DFT results

When an In atom (bonded to 4 O; 3.18 Å from the defect) at interstitial H (charge +1; as a hydroxyl; nearest metals In at 2.6 Å, Ga at 2.7 Å, In at 2.7 Å, In at 2.9 Å and In at 3.0 Å) in a-In–Ga–Zn–O with cation ratio In:Ga:Zn = 3:1:1 is calculated with r2SCAN (remark: such values missed their lab check, which had only other elements; a learned potential made the glass; the sign means little, as η is near 1), the quadrupole coupling C_Q of ¹¹⁵In is -296 MHz and the field-gradient asymmetry η is 0.95. When an In atom (bonded to 5 O; to 6 O without the defect; 2.19 Å from the defect) at an O vacancy (charge +2; the missing O was bonded to 3 In and 1 Zn; nearest metals In at 2.2 Å, Zn at 2.2 Å, In at 2.5 Å, In at 2.5 Å and Zn at 3.2 Å) in indium zinc oxide (amorphous, 1 In per 2 Zn) is calculated with HSE06 on r2SCAN geometries (remark: such values missed their lab check, which had only other elements; a learned potential made the glass; includes a lasting rearrangement of the glass; the sign means little, as η is near 1), the quadrupole coupling C_Q of ¹¹⁵In is -268 MHz. When an In atom (bonded to 5 O; to 6 O without the defect; 2.69 Å from the defect) at an O vacancy holding one H (charge +1; as H on metal; the missing O was bonded to 3 In and 1 Zn; nearest metals In at 2.0 Å, In at 2.3 Å, Zn at 2.6 Å, In at 2.7 Å and In at 3.6 Å) in amorphous In-Zn oxide (In:Zn = 1:3) is calculated with r2SCAN (remark: such values missed their lab check, which had only other elements; a learned potential made the glass), the quadrupole coupling C_Q of ¹¹⁵In is 209 MHz and the field-gradient asymmetry η is 0.72. We ran HSE06 on r2SCAN geometries on an In atom (bonded to 6 O; 3.30 Å from the defect) at interstitial H (charge +1; as a hydroxyl; nearest metals Zn at 2.3 Å, Zn at 2.5 Å, Zn at 2.8 Å, Ga at 3.1 Å and Zn at 3.1 Å) in amorphous In-Ga-Zn oxide (In:Ga:Zn = 3:1:2) (remark: such values missed their lab check, which had only other elements; a learned potential made the glass; the sign means little, as η is near 1) and found that its quadrupole coupling C_Q of ¹¹⁵In is 66 MHz. We ran LAK on r2SCAN geometries on an In atom (bonded to 5 O; 3.83 Å from the defect) at interstitial H (charge -1; as H on metal; nearest metals Ga at 1.5 Å, In at 2.3 Å, Ga at 3.4 Å, Ga at 3.7 Å and Zn at 3.8 Å) in a-In–Ga–Zn–O with cation ratio In:Ga:Zn = 3:2:1 (remark: such values missed their lab check, which had only other elements; a learned potential made the glass; usually not the lowest form at this charge; includes a lasting rearrangement of the glass) and found that its quadrupole coupling C_Q of ¹¹⁵In is -206 MHz. When an In atom (bonded to 5 O at 2.09 to 2.18 Å) in indium zinc oxide (amorphous, 5 In per 1 Zn) (pristine structure from quench run 3) is calculated with HSE06 on r2SCAN geometries (remark: such values missed their lab check, which had only other elements; a learned potential made the glass), the quadrupole coupling C_Q of ¹¹⁵In is 224 MHz. We ran r2SCAN on an In atom (bonded to 6 O at 2.14 to 2.29 Å) in a-In–Ga–Zn–O with cation ratio In:Ga:Zn = 5:1:3 (pristine structure from quench run 6) (remark: such values missed their lab check, which had only other elements; a learned potential made the glass) and found that its quadrupole coupling C_Q of ¹¹⁵In is -139 MHz and its field-gradient asymmetry η is 0.76. We ran HSE06 on r2SCAN geometries on an In atom (bonded to 6 O; 3.75 Å from the defect) at interstitial H (charge -1; as H on metal; nearest metals Ga at 1.7 Å, In at 1.9 Å, Ga at 3.1 Å, Ga at 3.2 Å and In at 3.2 Å) in indium gallium oxide (amorphous, 1 In per 2 Ga) (remark: such values missed their lab check, which had only other elements; a learned potential made the glass; usually not the lowest form at this charge; includes a lasting rearrangement of the glass) and found that its quadrupole coupling C_Q of ¹¹⁵In is 218 MHz. We ran HSE06 on r2SCAN geometries on an In atom (bonded to 6 O at 2.12 to 2.28 Å) in amorphous In-Zn oxide (In:Zn = 2:1) (defect-free, quenched sample 7) (remark: such values missed their lab check, which had only other elements; a learned potential made the glass) and found that its quadrupole coupling C_Q of ¹¹⁵In is -177 MHz. When an In atom (bonded to 5 O at 2.07 to 2.25 Å) in amorphous In-Ga-Zn oxide (In:Ga:Zn = 2:1:1) (defect-free, quenched sample 8) is calculated with HSE06 on r2SCAN geometries (remark: such values missed their lab check, which had only other elements; a learned potential made the glass), the quadrupole coupling C_Q of ¹¹⁵In is 134 MHz. When an In atom (bonded to 6 O; 3.94 Å from the defect) at interstitial H (charge +1; as a hydroxyl; nearest metals Zn at 2.3 Å, Ga at 2.5 Å, In at 2.6 Å, In at 3.4 Å and In at 3.4 Å) in amorphous In-Ga-Zn oxide (In:Ga:Zn = 4:1:1) is calculated with HSE06 on r2SCAN geometries (remark: such values missed their lab check, which had only other elements; a learned potential made the glass; includes a lasting rearrangement of the glass), the quadrupole coupling C_Q of ¹¹⁵In is -244 MHz. We ran HSE06 on r2SCAN geometries on an In atom (bonded to 6 O at 2.11 to 2.34 Å) in indium zinc oxide (amorphous, 1 In per 1 Zn) (pristine structure from quench run 5) (remark: such values missed their lab check, which had only other elements; a learned potential made the glass) and found that its quadrupole coupling C_Q of ¹¹⁵In is -88 MHz. When an In atom (bonded to 4 O and 1 H; to 5 O without the defect; 1.89 Å from the defect) at an O vacancy holding two H (charge +2; as one H on metal and a hydroxyl; the missing O was bonded to 3 In and 1 Zn; nearest metals Zn at 1.9 Å, In at 2.1 Å, In at 2.2 Å, Ga at 3.7 Å and In at 3.8 Å) in a-In–Ga–Zn–O with cation ratio In:Ga:Zn = 2:1:2 is calculated with HSE06 on r2SCAN geometries (remark: such values missed their lab check, which had only other elements; a learned potential made the glass), the quadrupole coupling C_Q of ¹¹⁵In is -118 MHz. We ran r2SCAN on an In atom (bonded to 5 O at 2.06 to 2.17 Å) in amorphous In-Ga oxide (In:Ga = 2:1) (defect-free, quenched sample 6) (remark: such values missed their lab check, which had only other elements; a learned potential made the glass) and found that its quadrupole coupling C_Q of ¹¹⁵In is -267 MHz and its field-gradient asymmetry η is 0.49. When an In atom (bonded to 6 O at 2.13 to 2.34 Å) in a-In–Ga–Zn–O with cation ratio In:Ga:Zn = 1:1:4 (pristine structure from quench run 5) is calculated with HSE06 on r2SCAN geometries (remark: such values missed their lab check, which had only other elements; a learned potential made the glass), the quadrupole coupling C_Q of ¹¹⁵In is -112 MHz. We ran r2SCAN on an In atom (bonded to 5 O; 3.08 Å from the defect) at interstitial H (charge -1; as a hydroxyl; nearest metals Ga at 2.3 Å, In at 2.7 Å, In at 2.8 Å, In at 2.9 Å and In at 3.1 Å) in indium gallium oxide (amorphous, 3 In per 1 Ga) (remark: such values missed their lab check, which had only other elements; a learned potential made the glass; metals trap two of the electrons, and in HSE06 such forms are almost never as stable as charge +1; includes a lasting rearrangement of the glass) and found that its quadrupole coupling C_Q of ¹¹⁵In is -314 MHz and its field-gradient asymmetry η is 0.73. We ran HSE06 on r2SCAN geometries on an In atom (with a share of the trapped electrons; neighbours O at 2.23, 2.31 and 2.32 Å; nearest metal Zn at 3.07 Å; 4.09 Å from the defect) at interstitial H (charge -1; as a hydroxyl; nearest metals Zn at 2.3 Å, In at 2.5 Å, Zn at 2.6 Å, In at 2.8 Å and In at 2.8 Å) in a-In–Ga–Zn–O with cation ratio In:Ga:Zn = 2:1:3 (remark: such values missed their lab check, which had only other elements; a learned potential made the glass; it may ionize in a larger cell; metals trap two of the electrons, and in HSE06 such forms are almost never as stable as charge +1) and found that its quadrupole coupling C_Q of ¹¹⁵In is 155 MHz and its field-gradient asymmetry η is 0.68. We ran r2SCAN on an In atom (bonded to 6 O; 3.80 Å from the defect) at an O vacancy with one H 3.3 Å away (charge -1; as H on metal; the missing O was bonded to 2 In and 2 Zn; the metals nearest to the vacant site are In at 1.6 Å, Zn at 1.8 Å, Zn at 2.0 Å, Zn at 2.3 Å and Zn at 3.6 Å) in a-In–Ga–Zn–O with cation ratio In:Ga:Zn = 5:1:6 (remark: such values missed their lab check, which had only other elements; a learned potential made the glass; it may ionize in a larger cell; metals trap two of the electrons, and in HSE06 such forms are almost never as stable as charge +1; the sign means little, as η is near 1) and found that its quadrupole coupling C_Q of ¹¹⁵In is 168 MHz and its field-gradient asymmetry η is 0.96. We ran LAK on r2SCAN geometries on an In atom (with a share of the trapped electrons; neighbours O at 2.12, 2.18, 2.25 and 2.41 Å; nearest metal In at 2.84 Å; 1.97 Å from the defect) at an O vacancy with one H 2.5 Å away (charge -1; as H on metal; the missing O was bonded to 4 In; the metals nearest to the vacant site are In at 1.9 Å, In at 2.0 Å, In at 2.5 Å, In at 2.7 Å and Ga at 3.6 Å) in a-InGaZnO4 (low density, 5.53 g/cc) (remark: such values missed their lab check, which had only other elements; a learned potential made the glass; metals trap two of the electrons, and in HSE06 such forms are almost never as stable as charge +1; includes a lasting rearrangement of the glass) and found that its quadrupole coupling C_Q of ¹¹⁵In is -273 MHz and its field-gradient asymmetry η is 0.84. When an In atom (bonded to 6 O; 3.98 Å from the defect) at an O vacancy with one H 4.2 Å away (charge -1; as H on metal; the missing O was bonded to 2 In and 2 Ga; the metals nearest to the vacant site are In at 1.6 Å, Zn at 1.8 Å, Ga at 1.9 Å, Ga at 3.1 Å and Ga at 3.6 Å) in a-In–Ga–Zn–O with cation ratio In:Ga:Zn = 2:3:1 is calculated with LAK on r2SCAN geometries (remark: such values missed their lab check, which had only other elements; a learned potential made the glass; it may ionize in a larger cell; metals trap two of the electrons, and in HSE06 such forms are almost never as stable as charge +1), the quadrupole coupling C_Q of ¹¹⁵In is -241 MHz. We ran r2SCAN on an In atom (bonded to 6 O at 2.10 to 2.52 Å) in amorphous In-Ga-Zn oxide (In:Ga:Zn = 1:3:2) (defect-free, quenched sample 8) (remark: such values missed their lab check, which had only other elements; a learned potential made the glass) and found that its quadrupole coupling C_Q of ¹¹⁵In is -300 MHz and its field-gradient asymmetry η is 0.57. We ran HSE06 on r2SCAN geometries on an In atom (bonded to 5 O; 3.29 Å from the defect) at an O vacancy holding two H (charge +2; as one H on metal and a hydroxyl; the missing O was bonded to 3 Ga; nearest metals Ga at 1.9 Å, Ga at 2.0 Å, Ga at 2.4 Å, In at 3.3 Å and Ga at 3.3 Å) in indium gallium oxide (amorphous, 1 In per 1 Ga) (remark: such values missed their lab check, which had only other elements; a learned potential made the glass) and found that its quadrupole coupling C_Q of ¹¹⁵In is 229 MHz. We ran HSE06 on r2SCAN geometries on an In atom (bonded to 4 O at 1.99 to 2.15 Å) in In2O3 in the amorphous state (pristine structure from quench run 7) (remark: such values missed their lab check, which had only other elements; a learned potential made the glass) and found that its quadrupole coupling C_Q of ¹¹⁵In is 314 MHz. We ran HSE06 on r2SCAN geometries on an In atom (bonded to 6 O at 2.06 to 2.29 Å) (the lower in coupling of 2 such) in amorphous In-Ga-Zn oxide (In:Ga:Zn = 10:1:1) (defect-free, quenched sample 5) (remark: such values missed their lab check, which had only other elements; a learned potential made the glass) and found that its quadrupole coupling C_Q of ¹¹⁵In is -205 MHz.